Calculated properties

Formula  Symmetry  Case  Functional  Remark  Result
Au4CuGa2  Pbam  (110) surface, 10.9 Å film  HSEsol  -  work function 4.9 eV
rhombohedral Ti3Cr2C2N3  R-3m  neutral missing Cr atom, 40-atom host supercell  DFT (PBEsol)  -  density of states within about 0.4 eV of the Fermi level 0.469 states/eV per atom; spin polarisation near the Fermi level 20.55 %; net spin moment of the cell 5.93 μB; largest spin moment on one atom 1.458 μB
Heusler MnCo2Si  Fm-3m  Cd incorporated on the Mn sublattice, doped with 25% cadmium  PBEsol+DMFT  -  largest lasting moment of a d shell in the paramagnet 3.209 μB; largest instantaneous moment of a d shell 3.428 μB
orthorhombic MgLa2O4  Cmce  (110) facet, 7.5 Å thick film  WC  doubtful: it includes the strain energy of another functional's geometry  surface energy 1.4 J/m²
cubic cesium manganese chloride  -  neutral Cl antisite on the Mn site, 30-atom host supercell  DFT-LDA  -  net spin moment of the cell 2 μB; largest spin moment on one atom 4.634 μB
tetragonal CdHg2ZnTe4  P-42m  Ga incorporated on the Zn sublattice, on 1 of 4 sublattice sites  DFT-LDA  -  theoretical gap between filled and empty levels 0.000 eV
In4NPAs2  Pm  Zn substituting for In (site 1 of 4), 1 in 16  vdW-DF2  -  substitution energy 0.1 eV
triclinic In4GaBAs6  P1  Si incorporated on the B sublattice, on 1 of 4 sublattice sites  r2SCAN+D3(BJ)-ATM  doubtful: it includes the strain energy of another functional's geometry  substitution energy -1.4 eV